DFT results

Compound; Symmetry; System; Theory; Remark; Result
ScB3N4; Pmm2; -; LDA; doubtful: it includes the strain energy of another functional's geometry; E_f -0.96 eV per atom
MoS2; -; nanosheet, uniaxially strained by +3% along a shortest lattice vector; r²SCAN; without LO-TO splitting; highest optical phonon frequency at Γ 464 cm-1
Zn2ZrTiO6; R3; -; PBE0; -; computed E_g (direct) 5.253 eV
Cu3GaNi3Ta; Pmmm; -2.4% uniaxial strain parallel to [100]; GGA-PBE; -; "near-Fermi-level density of states (DOS, window half-width ≈ 0.2 eV) 1.080 states/eV per atom; strain energy E_s 1.403 meV/atom; uniaxial normal stress (compression negative) -1.079 GPa"